First-principles data

formula  space group  method  remark  orientationally averaged effective hole mass (harmonic average) [mₑ]
LuNbO4  P21, No. 4  DFT-PBE  doubtful  2.048